Calculated properties

BaSrHfTiO6 (space group I-4) by SevenNet-0 (machine-learned potential) (remark: doubtful: the cell and its end members may not have kept one structure) => energy of mixing ΔE_mix (reference states: BaSrHf2O6 and BaSrTi2O6, both in space group I-42m) 5.715 meV atom⁻¹